Simulation summary

formula & space group & method & energy offset between the first and second valence bands [eV] \\
\hline
TlAsO$_{3}$ & P$\bar{3}$1c & r2SCAN+rVV10 & 1.15 \\
Sr$_{4}$OBr$_{6}$ & P6$_{3}$mc & r2SCAN+rVV10 & 0.00 \\
LiAl(SO$_{4}$)$_{2}$ & C2/m & DFT (r2SCAN) & 0.35 \\
AgZnVO4 & I-4 & DFT (r2SCAN) & 0.18 \\
cubic Cu$_{3}$N & - & DFT (r2SCAN) & 0.00 \\
C$_{13}$H$_{14}$O$_{3}$S & P$\bar{1}$ & r2SCAN+rVV10 & 0.06 \\
Bi$_{4}$Sb$_{2}$S$_{9}$ & C2/c & r2SCAN+rVV10 & 0.00 \\
Cs$_{2}$ThU$_{3}$O$_{12}$ & R$\bar{3}$m & DFT (r2SCAN) & 0.00 \\
CsLiCeSe$_{3}$ & P2$_{1}$/m & r2SCAN+rVV10 & 0.12 \\
Na$_{4}$CaU$_{3}$N$_{8}$ & R$\bar{3}$m & DFT (r2SCAN) & 0.42 \\
α-BiBr & C2/m & r2SCAN+rVV10 & 0.03 \\
BiCd$_{2}$SbO$_{6}$ & R3 & DFT (r2SCAN) & 0.84 \\